First-principles data

r2SCAN+U+rVV10 run on manganese palladium oxide (Mn2PdO6) [C2/m, no. 12], temperature: 300 K finished: a-axis κph within one 100 nm crystallite = 26 W m⁻¹ K⁻¹, phonon thermal conductivity in the b direction inside one 100 nm grain = 80 W m⁻¹ K⁻¹, grain-interior phonon thermal conductivity parallel to c at 100 nm grain size = 21 W m⁻¹ K⁻¹
DFT (r2SCAN) run on As2 Cu1 O6 [C2/m, no. 12] finished: V/N = 9.9 Å³ per atom